[r2SCAN molecular dynamics] initially bare TiN(100), then modified (N replaced by 3 Cl: 2.8 per nm²), recoil ejection of TiCl from the surface, kick along the outward normal to the group TiCl as a whole with ligands that it shared with its neighbours, which has 1 Ti-N, 3 Ti-Cl and 1 Cl-Ti bonds to the surface and whose Ti lies 0.48 Å below the highest atom, 0.71 nm² cell at 0 K, one trajectory after a recoil of 10.74 eV: maximum retarding force on the recoiling TiCl fragment = 3.28 eV/Å, Δz(TiCl) at peak force = 0.240 Å, TiCl desorption angle, measured from the normal as it comes clear = 22 °, lateral kinetic energy of TiCl as it clears the surface = 0.19 eV, rotation-vibration kinetic energy of the TiCl fragment as it breaks free of the surface = 1.78 eV, E_kin of the slab at the instant the ejected TiCl clears the surface = 0.65 eV